Computed values

Q: What does r2SCAN meta-GGA give for CuPd2In3 (P4/mmm)?
A: The electronic DOS in a window of about ±0.2 eV centered on the Fermi energy is 0.310 states/eV per atom, the ħω_p (directional average) is 6.709 eV, the in-plane Drude plasma frequency is 7.202 eV, the unscreened plasma frequency along c is 5.593 eV, the direction-averaged resistivity scaling figure of merit (ρ0λ) is 11.60 10⁻¹⁶ Ω m² and the resistivity–mean free path product in the basal plane is 10.36 10⁻¹⁶ Ω m².

Task: estimate the r2SCAN meta-GGA result for tetragonal Pd2CoRhAs2 (No. 115).
Answer: electronic DOS in a window of about ±0.2 eV centered on the Fermi energy 0.169 states/eV per atom

Task: estimate the r2SCAN meta-GGA result for orthorhombic BiCa2Sb2 (No. 71).
Answer: electronic DOS in a window of about ±0.2 eV centered on the Fermi energy 0.395 states/eV per atom

Task: estimate the DFT-LDA result for tetragonal Sn2Au5Ag (No. 139).
Answer: electronic DOS in a window of about ±0.2 eV centered on the Fermi energy 0.360 states/eV per atom